Calculated properties

Task: estimate the optB88-vdW//rev-vdW-DF2 result for the reaction CH2C(CH)CH2* + O* → CH2C(C)CH2* + OH* on Ru(0001) (remark: the same calculation in rev-vdW-DF2 missed its lab check).
Answer: activation barrier from the separately adsorbed reactants 1.52 eV

Task: estimate the r2SCAN+rVV10//rev-vdW-DF2 result for *NH2 + *O → *NH + *OH on the mixed Al/Co-terminated CoAl(110) surface (remark: the same calculation in rev-vdW-DF2 missed its lab check; a lower minimum lies just before the saddle; the slab's lower magnetic state isn't used).
Answer: activation barrier from the separately adsorbed reactants 0.86 eV

Q: What does r2SCAN+rVV10//rev-vdW-DF2 give for NH3* + I* → NH2* + HI* on the Si-terminated (10-11) surface of hexagonal MoSi2 (remark: the same calculation in rev-vdW-DF2 missed its lab check; the surface itself rearranges)?
A: The activation barrier from the separately adsorbed reactants is 1.69 eV.

Q: What does r2SCAN+rVV10//rev-vdW-DF2 give for the reaction H2O* + O* → 2 OH* on Si-terminated C49-TiSi2(021) (axes a < c < b) (remark: the same calculation in rev-vdW-DF2 missed its lab check; the top lies below the separated reactants or products)?
A: The activation barrier from the separately adsorbed reactants is -0.03 eV.

Q: What does r2SCAN+rVV10//rev-vdW-DF2 give for *Ti(NH2)I3 + *H → *Ti(NH2)I2 + *HI on the mixed N/Ti-terminated TiN(100) surface (remark: the same calculation in rev-vdW-DF2 missed its lab check; only an estimate, as no saddle converged; the top lies below the separated reactants or products)?
A: The activation barrier from the separately adsorbed reactants is 2.10 eV.

Task: estimate the rev-vdW-DF2 result for the reaction Mo((CH3)3CN)2Cl2* + Si* → Mo((CH3)3CN)2Cl* + SiCl* on Mo(110) (remark: this method missed its lab check).
Answer: activation barrier from the separately adsorbed reactants 1.08 eV

Q: What does optB88-vdW//rev-vdW-DF2 give for the reaction Mo(OH)* + H* → Mo* + H2O* on Si-terminated Mo3Si(110) (remark: the same calculation in rev-vdW-DF2 missed its lab check; the saddle is only one stage's, and another may be higher; DFT didn't follow the whole path)?
A: The activation barrier from the separately adsorbed reactants is 1.71 eV.

Q: What does r2SCAN+rVV10//rev-vdW-DF2 give for the surface step CH2CCH* + O* → CH2CC* + OH* on the (211) face of iridium (remark: the same calculation in rev-vdW-DF2 missed its lab check)?
A: The activation barrier from the separately adsorbed reactants is 1.94 eV.

Q: What does optB88-vdW//rev-vdW-DF2 give for the Langmuir–Hinshelwood step CuI(ad) + Al(N(CH3)2)2(ad) → Cu(ad) + Al(N(CH3)2)2I(ad) on Al-terminated θ-CuAl2(001) (remark: the same calculation in rev-vdW-DF2 missed its lab check)?
A: The activation barrier from the separately adsorbed reactants is 0.52 eV.

Task: estimate the optB88-vdW//rev-vdW-DF2 result for the reaction H2* + F* → HF* + H* on Mo/N-terminated β-Mo2N(001) (remark: the same calculation in rev-vdW-DF2 missed its lab check).
Answer: activation barrier from the separately adsorbed reactants 1.29 eV

Q: What does RPBE//rev-vdW-DF2 give for the reaction of adsorbed HCl with adsorbed O to give adsorbed OH and adsorbed Cl on the Si-terminated (111) surface of CoSi2?
A: The activation barrier from the separately adsorbed reactants is 0.04 eV.

Task: estimate the r2SCAN+rVV10//rev-vdW-DF2 result for the surface step NH3* + O* → NH2* + OH* on the (111) face of nickel (remark: the same calculation in rev-vdW-DF2 missed its lab check; a lower minimum lies just before the saddle).
Answer: activation barrier from the separately adsorbed reactants 0.79 eV

Task: estimate the rev-vdW-DF2 result for the reaction Si2H6* + I* → SiH3SiH2* + HI* on Cu(111) (remark: this method missed its lab check; an adsorbate has partly split; close to its periodic image, so may depend on the cell's size; only an estimate, as no saddle converged).
Answer: activation barrier from the separately adsorbed reactants 1.54 eV

Q: What does r2SCAN+rVV10//rev-vdW-DF2 give for WCl6(a) + H(a) → WCl5(a) + HCl(a) on tetragonal WSi2(112) (Si-terminated) (remark: the same calculation in rev-vdW-DF2 missed its lab check; only an estimate, as no saddle converged)?
A: The activation barrier from the separately adsorbed reactants is 1.33 eV.

Q: What does optB88-vdW//rev-vdW-DF2 give for the surface step CH3CH2OH* + F* → CH3CH2O* + HF* on the (110) face of tungsten (remark: the same calculation in rev-vdW-DF2 missed its lab check; a lower minimum lies just before the saddle)?
A: The activation barrier from the separately adsorbed reactants is 0.38 eV.

Q: What does RPBE//rev-vdW-DF2 give for the surface step CHCHCHC(CH)CHC* + O* → CCHCHC(CH)CHC* + OH* on the (111) face of rhodium?
A: The activation barrier from the separately adsorbed reactants is 1.50 eV.

Task: estimate the optB88-vdW//rev-vdW-DF2 result for the reaction Ir(C2H4)2(Cp)* + H* → Ir(C2H4)2* + CpH* on Al/Ir-terminated IrAl(110) (remark: the same calculation in rev-vdW-DF2 missed its lab check; DFT didn't follow the whole path).
Answer: activation barrier from the separately adsorbed reactants 1.03 eV

Q: What does rev-vdW-DF2 give for the surface reaction SiH4* + F* → SiH3* + HF* on the Ru/Si-terminated (110) surface of CsCl-type RuSi (remark: this method missed its lab check)?
A: The activation barrier from the separately adsorbed reactants is 1.25 eV.

Task: estimate the r2SCAN+rVV10//rev-vdW-DF2 result for the reaction ZrCl4* + SiH3* → ZrCl3* + SiH3Cl* on Si-terminated ZrSi2(021) (axes c < a < b) (remark: the same calculation in rev-vdW-DF2 missed its lab check; the saddle has no imaginary mode on a rigid slab).
Answer: activation barrier from the separately adsorbed reactants 1.00 eV

Task: estimate the optB88-vdW//rev-vdW-DF2 result for the surface reaction MoO(OH)_ads + H_ads → MoO_ads + H2O_ads on Si-terminated Mo5Si3(110) (remark: the same calculation in rev-vdW-DF2 missed its lab check; the saddle is only one stage's, and another may be higher; a lower path, on which other bonds change too, may exist; DFT didn't follow the whole path).
Answer: activation barrier from the separately adsorbed reactants 1.88 eV

Q: What does optB88-vdW//rev-vdW-DF2 give for the surface step NH2* + O* → NH* + OH* on the (111) face of platinum (remark: the same calculation in rev-vdW-DF2 missed its lab check)?
A: The activation barrier from the separately adsorbed reactants is 0.99 eV.

Q: What does r2SCAN+rVV10//rev-vdW-DF2 give for the surface reaction Al(CH3)3* + TiCl4* → Al(CH3)3Cl* + TiCl3* on the Al-terminated γ-TiAl(110) surface (remark: the same calculation in rev-vdW-DF2 missed its lab check; only an estimate, as no saddle converged; the slab's lower magnetic state isn't used; further bonds break past the saddle)?
A: The activation barrier from the separately adsorbed reactants is 1.48 eV.

Task: estimate the rev-vdW-DF2 result for Al(CH3)3* + ScBr3* → Al(CH3)3Br* + ScBr2* on Al3Sc(111) (Al/Sc termination) (remark: this method missed its lab check; the saddle is only one stage's, and another may be higher; DFT didn't follow the whole path; the top lies below the separated reactants or products).
Answer: activation barrier from the separately adsorbed reactants 0.71 eV

Q: What does optB88-vdW//rev-vdW-DF2 give for the surface step AlH3F* + RuF4* → RuHF4* + AlH2F* on the aluminum-terminated (100) face of RuAl (remark: the same calculation in rev-vdW-DF2 missed its lab check; the barrier may be too low, as DFT didn't follow the whole path)?
A: The activation barrier from the separately adsorbed reactants is 1.64 eV.